Calculated properties

- MoRu4Co (space group P-6m2): PET-OMat-S (machine-learned potential) VRH shear modulus G 128.2 GPa, modulus of elasticity (Hill average) 329.5 GPa, stiffness matrix element C11 420.7 GPa, stiffness matrix element C12 178.4 GPa, stiffness matrix element C13 155.3 GPa, stiffness matrix element C33 479.0 GPa
- TiCoCu2 (space group Fmmm): SevenNet-l3i5 (machine-learned potential) VRH shear modulus G 34.35 GPa, modulus of elasticity (Hill average) 96.07 GPa, stiffness matrix element C11 177.9 GPa, stiffness matrix element C12 169.1 GPa, stiffness matrix element C13 129.3 GPa, stiffness matrix element C33 206.9 GPa
- Ga3AlN3As (space group Pm): PET-OMAD-S (machine-learned potential) VRH shear modulus G 66.64 GPa, modulus of elasticity (Hill average) 171.4 GPa, ν_VRH 0.286, Vickers hardness (empirical model) 10.06 GPa, speed of sound (longitudinal, polycrystalline) 6.396 km/s, transverse acoustic velocity vT in polycrystalline form 3.503 km/s
- Ca2MnO3 (space group Immm): HSE VRH shear modulus G 72.99 GPa, modulus of elasticity (Hill average) 183.7 GPa, largest on-site spin moment 4.488 μB, ν_VRH 0.258, speed of sound (longitudinal, polycrystalline) 7.517 km/s, transverse acoustic velocity vT in polycrystalline form 4.292 km/s
- Cu2HgGeS2Se2 (space group Fmm2): GGA-PBEsol VRH shear modulus G 25.79 GPa, modulus of elasticity (Hill average) 69.12 GPa, ν_VRH 0.340, speed of sound (longitudinal, polycrystalline) 4.164 km/s, transverse acoustic velocity vT in polycrystalline form 2.050 km/s, elastic Debye temperature θD 248.2 K
- V3RhPt4 (space group Amm2): MACE-MPA-0 (machine-learned potential) VRH shear modulus G 87.10 GPa, modulus of elasticity (Hill average) 231.1 GPa, frequency of the highest optical mode at Γ in the computed cell 201.6 1/cm, ΔE_mix vs. Amm2 V3Rh5 and Amm2 V3Pt5 -27.21 meV atom⁻¹, ν_VRH 0.327, speed of sound (longitudinal, polycrystalline) 4.767 km/s
- YBiMo2N6 (space group C2/c): PET-MAD-S 1.6 (machine-learned potential) VRH shear modulus G 36.06 GPa, modulus of elasticity (Hill average) 92.08 GPa, frequency of the highest optical mode at Γ in the computed cell 1008 1/cm, ΔE_mix vs. C2/c YMoN3 and C2/c BiMoN3 -11.85 meV atom⁻¹, ν_VRH 0.277, speed of sound (longitudinal, polycrystalline) 4.357 km/s
- CoAl (space group P213): PET-OMat-S (machine-learned potential) VRH shear modulus G 70.11 GPa, modulus of elasticity (Hill average) 183.3 GPa, stiffness matrix element C11 265.8 GPa, stiffness matrix element C12 104.5 GPa, stiffness matrix element C44 63.84 GPa, ν_VRH 0.307 [measured: CoAl (B2, Pm-3m): Young's modulus 294 GPa]